First-principles data

| crystal | symmetry | system | functional | remark | formation energy [eV] |
|---|---|---|---|---|---|
| Cs4O5At | I4, #79 | neutral interstitial O, supercell size: 30 atoms, reference: pure elements | PBEsol | - | 1.72 |
| Ti3In | Fm-3m, #225 | neutral In vacancy, titanium-rich, 32 atoms/cell | PBEsol | - | 2.18 |
| ordered In0.5Ga0.5P | P-4m2, #115 | neutral P vacancy (site 4 of 4), supercell size: 32 atoms, reference: pure elements | HSE06 | doubtful: it includes the strain energy of another functional's geometry | 3.47 |
| KHBr2 | P63/mmc, #194 | neutral interstitial H, supercell size: 32 atoms, reference: pure elements | r²SCAN | doubtful: two programs disagree under PBEsol | 1.17 |
| Zr2RuZn3 | R-3m, #166 | neutral Zr-on-Ru antisite defect, supercell size: 24 atoms, reference: pure elements | PET-MAD-S 1.6 (machine-learned potential) | - | 1.32 |
| Ga5AlP2As4 | P3m1, #156 | neutral P vacancy (site 1 of 2), supercell size: 36 atoms, reference: pure elements | r2SCAN+D3(BJ)-ATM | - | 3.92 |
| Ba2SnBi2 | P4/mbm, #127 | neutral Ba vacancy, supercell size: 30 atoms, reference: pure elements | PET-OMAD-S (machine-learned potential) | - | 2.50 |
| Mg3Sn5O8 | Pm | neutral Sn vacancy (site 5 of 5), 32-atom cell, from the pure elements | PBEsol+D3(BJ) | doubtful: it includes the strain energy of another functional's geometry | 2.65 |
| CeCr2CSi2 | P4/mmm, #123 | neutral Cr-on-Si antisite defect, supercell size: 24 atoms, reference: pure elements | HSE06 | doubtful: it includes the strain energy of another functional's geometry | 3.64 |
| MnPd9Ni2 | P4/mmm, #123 | neutral Mn-on-Ni antisite defect, supercell size: 48 atoms, reference: pure elements | r²SCAN | - | -1.57 |
| SrRh6Ge3Si | P-6m2, #187 | neutral Ge vacancy, supercell size: 33 atoms, reference: pure elements | HSE06 | doubtful: it includes the strain energy of another functional's geometry | 3.93 |
| ordered Zr0.5Ti0.5SeTe | - | neutral Ti-on-Te antisite defect in a sheet, supercell size: 36 atoms, reference: pure elements | LDA | doubtful: it includes the strain energy of another functional's geometry | 2.03 |